Calculated properties

| Crystal | Space group | Case | Method | Remark | Result |
|---|---|---|---|---|---|
| Cd$_2$MnNiO$_4$ | P3m1 | (2,2) superlattice | DFT (LDA) | not the ground state | density 6.327 g/cm³; mean distance to the nearest neighbour 1.980 Å; lattice constant a 3.324 Å; lattice constant c 22.08 Å; mean distance from Ni to its 4 nearest neighbours 1.941 Å; mean distance from Mn to its 4 nearest neighbours 1.967 Å |
| Ta2HfNbV2C4 | Pc | 2 + 2 superlattice | DFT-PBE | - | density of states within about 0.4 eV of the Fermi level 0.337 states/eV per atom |